DFT results

Compound	Space group	Case	Method	Seebeck coefficient without doping at 300 K, with scattering in proportion to the density of states [μV/K]
ordered Rb0.5Li0.5CdBi	P-3m1, #164	temperature: 300	scattering in proportion to the density of states in r2SCAN with spin-orbit coupling	-131
Ca-Hg-Sn compound CaHgSn	P63mc, #186	temperature: 300	scattering in proportion to the density of states in r2SCAN with spin-orbit coupling	25